Computed values

At the GGA-PBEsol level, monoclinic ordered AuInS$_{1.5}$Se$_{0.5}$ (No. 5) (remark: without LO-TO splitting) shows a highest-frequency Γ mode without LO–TO splitting of 338 cm⁻¹. At the HSE level, tetragonal Ca$_3$PN$_3$ (No. 123) (at the lattice parameters of Ca$_3$BN$_3$) shows a theoretical band gap of 0.00 eV. At the optB88-vdW level, Pd2Tl3 (P-3m1) shows a N(E) within ~0.2 eV of E$_F$ of 0.327 states/eV per atom. At the r²SCAN level, rhombohedral Hg$_2$Zn$_4$S$_5$Se (No. 160) (remark: without LO-TO splitting) shows a highest-frequency Γ mode without LO–TO splitting of 335 cm⁻¹.